crystal  symmetry  system  functional  remark  result
TiNbCAs  P-3m1  neutral C-on-Ti antisite, 32-atom cell, from the pure elements  PBEsol  -  defect formation energy 6.95 eV
Ba2Mg6In  C2/m  (100) slab, film thickness 21.2 Å  r²SCAN+D3(BJ)  -  calculated electronic band gap 0.00 eV
Mg2YAg  F-43m  neutral C in an interstitial position, supercell of 32 atoms  HSE06  -  density of states within about 0.4 eV of the Fermi energy 0.421 states/eV per atom
YPdSn  P-62m  Zr substituting for Y, 16.7% Zr  LDA  -  density of states within about 0.4 eV of the Fermi energy 0.399 states/eV per atom
CaMgAl  C2/m  neutral Mg antisite on the Al site, supercell of 36 atoms  r2SCAN  -  average nearest-neighbor outward relaxation at the defect site 0.047 Å; maximum displacement of a host atom from its unrelaxed position 0.051 Å
LaRhGa  P63/mmc  (11-20) slab, film thickness 8.7 Å  r2SCAN  doubtful: the cells may differ in a second way, such as a distortion that only some of them made, so their differences needn't come from the stated change  surface energy σ 1.17 J/m2
HfZr2Au  P4/mmm  -  PBEsol  -  density of states within about 0.4 eV of the Fermi energy 0.820 states/eV per atom
Zr4NiCu  P4/mcc  -  EAM (force field)  -  elastic stiffness coefficient c44 49.71 GPa; Poisson's ratio (Voigt–Reuss–Hill average) 0.377; longitudinal wave speed cL in a polycrystal 4.624 km s⁻¹; transverse sound velocity vt of the polycrystalline aggregate 2.057 km s⁻¹; elastic Debye temperature θD 263.9 K